DFT results

* non-crystalline Ta2O5, reaction Ta-O + H2 → Ta-H + H-O of one molecule with one Ta-O bond, pre-reaction complex at a representative 2.02 Å Ta–O bond, attacked Ta coordinated by 6 O, leaving O by 2 Ta at 167° to that bond: r²SCAN+rVV10 (remark: a learned potential made the glass) distance from the attacked Ta to the leaving O 2.02 Å, distance from the attacked Ta to the molecule's attacking H 3.87 Å, distance from the molecule's attacking H to the transferred H 0.75 Å, distance from the leaving O to the transferred H 2.83 Å